DFT results

| Crystal | Space group | Theory | Remark | E_f [eV/atom] | experiment |
|---|---|---|---|---|---|
| SrB2PtO6 | R-3 | GGA-PBEsol | - | -2.1 | - |
| monazite-type CaSeO4 | P21/c | SevenNet-0 (machine-learned potential) | - | -1.7 | CaSeO4 (phase not stated): formation enthalpy -1.9171 eV/atom (298 K) |
| Ca2AgPdZn | C2/c | r²SCAN | - | -0.5 | - |
| Hf3TiSe5Te3 | P3m1 | rVV10 | - | -1.0 | - |
| HfNbSn | I4/mmm | GGA-PBEsol | - | -0.3 | - |
| low-temperature orthorhombic NaCN | Pmmn | MS1 | doubtful: it includes the strain energy of another functional's geometry | -0.3 | NaCN (Fm-3m): formation enthalpy -87.5 kJ/mol (298 K) |
| Hf4GaSi | I422 | WC | doubtful: it includes the strain energy of another functional's geometry | -0.6 | - |
| Ti2PSe2 | R-3m | DFT-LDA | doubtful: it includes the strain energy of another functional's geometry | -1.2 | - |
| TiPd2Zn | I4/mmm | vdW-DF-C09 | - | -0.7 | - |
| BaSr2Lu4O9 | R32 | r²SCAN | - | -3.5 | - |
| CaRuAsF | P4/nmm | GGA-PBEsol | - | -1.9 | - |
| Sr4Hf3TiO11 | Pm | SevenNet-0 (machine-learned potential) | - | -3.2 | - |
| Sn4SO7 | R3 | r²SCAN | - | -1.5 | - |
| RhSn4 | Ccce | r²SCAN | - | -0.2 | - |
| Sc4Hf4CoIr3Cu4 | P-43m | BEEF-vdW | doubtful: it includes the strain energy of another functional's geometry | -0.5 | - |
| Ba3SiS4O | R3m | SevenNet-0+D3(BJ) (machine-learned potential) | - | -2.0 | - |